HSE06 ΔSCF on r²SCAN+rVV10 geometries predicts that a C atom (bonded to 2 H and C, and to Ga of the surface) of intact adsorbed C2H4 on bare amorphous InGaZnO4 (coverage 0.86 per nm²) (remark: its lab check passed, but had no case like this; one small patch, and a learned potential made the glass; a bond of the surface opens) has an E<sub>B</sub>(C 1s) (adsorbate-free surface E<sub>vac</sub> = 0, calibrated to one experimental line) of 289.56 eV.